Calculated properties

formula & space group & theory & absorption cross section per unit volume of a small sphere in water from 400 to 700 nm [μm²/μm³] & absorption cross section per unit volume of a small sphere in water from 700 to 1350 nm [μm²/μm³] \\
\hline
Sr2SnGe & No. 38 & DFT (r2SCAN) & 9.9 & 5.4 \\
Pt2Ga & No. 194 & DFT (r2SCAN) & 18 & 4.4 \\